Within r2SCAN on r2SCAN+rVV10 geometries, one Kr atom in bond-switch-generated a-SiO2 of normal density (remark: the same calculation in r2SCAN+rVV10 missed its lab check on average over such films; the glass is a bond-switching model) is found to have a 5-cell median of the bottleneck energy on the easiest permeation path through the glass, relative to the permeant in vacuum of 1.79 eV and a median migration energy Em of 5 model cells (deepest site to the peak of the lowest-barrier path across the glass) of 1.74 eV.
One HF molecule in organosilicate glass (SiCOH) in porous form (methyl:Si = 2:3, cell formula Si27C18O45H54) (at one supercell's bottleneck, with a closest H–H contact of 1.92 Å and its centre 2.56 Å from the nearest atom of the empty host) was studied in r2SCAN+rVV10 (remark: not checked against measurements; the glass is a bond-switching model; a lower path may be missing), where its energy barrier for permeation from the gas phase to the highest saddle point on the most favourable path through the glass equals -0.19 eV, its diffusion activation energy ED (maximum along the most favourable pathway through the glass, measured from the most stable site) equals 0.36 eV and its ΔZPE (permeation barrier) equals 0.03 eV.
One Ar atom in hydrogenated amorphous silicon nitride (SiN:H) with 20% H (modelled as Si44N62H26) (at one cell's bottleneck, in a ring of 7 Si and 7 N atoms, centred 1.12 Å from the nearest atom of the undisturbed glass, closest contact Ar to H 2.01 Å) was studied in PBE0-D3(BJ) on r2SCAN+rVV10 geometries (remark: not checked against measurements; the glass is a bond-switching model), where its energy barrier for permeation from the gas phase to the highest saddle point on the most favourable path through the glass equals 5.10 eV and its diffusion activation energy ED (maximum along the most favourable pathway through the glass, measured from the most stable site) equals 4.71 eV.
Within rev-vdW-DF2 on r2SCAN+rVV10 geometries, one CO molecule in OSG network (SiCOH) of composition Si22C22O33H66 with as many CH3 groups as silicon atoms (single-cell bottleneck, center-to-nearest-atom distance 1.75 Å in the pristine glass, closest approach 2.43 Å between C and H) (remark: not checked against measurements; the glass is a bond-switching model; what the saddle joins is unconfirmed; the top is approximate, as no saddle converged) is found to have an energy barrier for permeation from the gas phase to the highest saddle point on the most favourable path through the glass of 0.12 eV and a diffusion activation energy ED (maximum along the most favourable pathway through the glass, measured from the most stable site) of 0.31 eV.